Simulation summary

rhombohedral CoNiRu$_{2}$ [R$\bar{3}$m] / MACE-MPA-0 (machine-learned potential) / lowest optical phonon at the zone centre (negative if imaginary) 89.76 cm⁻¹
Pb3ZrTi2O9 [Pm] / HSE06 / calculated band gap 3.31 eV
orthorhombic MoNb$_{2}$W [Pmm2], +2% biaxial strain in the (001) plane / PBE / lattice constant a 3.292 Å / lattice constant b 4.658 Å / lattice constant c 8.984 Å / density 11.22 g/cm³ / mean distance to the nearest neighbour 2.760 Å / shortest distance from Nb to its first shell of neighbours 2.769 Å
Hf3S2Se2Te2, sheet, +1% biaxial strain in its plane / r2SCAN / electron affinity 4.85 eV
cubic BiSb [Fm$\bar{3}$m] / PET-MAD-S 1.6 (machine-learned potential) / formation energy 0.05 eV/atom
trigonal AlN$_{3}$ScY [P3m1] / PBE / hole mass (harmonic mean over directions) 0.422 m_e
SnReS4 [P-6m2], -3% axial strain in the [1-100] direction / PBE+D3(BJ) / mean transverse strain 0.948 %
Ba2TiSnO6 [Pmm2] / GW (G0W0@PBE) / calculated band gap 3.22 eV
monoclinic CaCl$_{4}$Mg [C2/m] / PET-OMAD-S+D3(BJ) (machine-learned potential) / bulk modulus 23 GPa
tetragonal Co$_{2}$HgTm$_{2}$ [P4/mbm] / PBE / lattice constant a 7.037 Å / lattice constant c 3.849 Å
rhombohedral Ni$_{2}$SSe [R$\bar{3}$m] / r2SCAN (remark: doubtful: it includes the strain energy of another functional's geometry) / formation energy -0.27 eV/atom
rhombohedral Al$_{5}$As$_{3}$P$_{2}$ [R3m] / PBE+D3(BJ) / volume 21.8 Å³/atom
monoclinic GeO$_{8}$Si$_{3}$ [C2], +1% biaxial strain in the (001) plane / GLLB-SC / calculated band gap 8.05 eV
ScInN2 [P4/mmm] / PBEsol / shear modulus (Hill average) 119.3 GPa / Young's modulus (Hill average) 296.6 GPa / elastic constant C11 377.5 GPa / elastic constant C12 81.99 GPa / elastic constant C13 126.3 GPa
Ge3N4 [I-43d], -0.75% biaxial strain in the (111) plane / PBE / mean electron effective mass 0.22 m_e
Si3C [P-4m2], +1.2% biaxial strain in the (001) plane / SevenNet-0 (machine-learned potential) (remark: doubtful: it relaxed to a cell whose proportions differ from the given one's by over 8%; without LO-TO splitting) / highest zone-center phonon frequency 603 cm-1
cubic C$_{3}$Si$_{5}$ [P$\bar{4}$3m] / BLYP / volume 13.4 Å³/atom
In4GaAlP6 [Cm], applied [001]–[010] shear of +1.12% / PBEsol / energy relative to the unstrained cell 0.229 meV/atom / shear stress 0.276 GPa
rhombohedral NSiTiZr [R3m] / PET-OMat-S (machine-learned potential) (remark: without LO-TO splitting) / highest zone-center phonon frequency 524 cm-1
1T-Se$_{2}$Sn / LDA / calculated smallest direct gap 0.699 eV; vs expt.: smallest direct gap = 1.97 eV (CdI2 type, single crystal, 77 K, allowed direct transitions, optical absorption edge)
trigonal AsGa$_{3}$P$_{2}$ [P3m1], -0.8% biaxial strain in the (0001) plane / PBE+D3 / hole mass (harmonic mean over directions) 0.183 m_e
rhombohedral Mg$_{2}$SSe [R3m] / r2SCAN / static dielectric constant 6.5
orthorhombic Co$_{3}$La$_{2}$ [Cmce], +2.4% uniaxial strain along [001] / PBEsol / longest distance from Co to its first shell of neighbours 2.424 Å / mean transverse strain -1.036 %
orthorhombic Ag$_{12}$SbSn$_{3}$ [Pmm2], -1.5% uniaxial strain along [100] / MACE-MPA-0 (machine-learned potential) / energy relative to the unstrained cell 0.700 meV/atom / uniaxial stress, positive in tension -0.768 GPa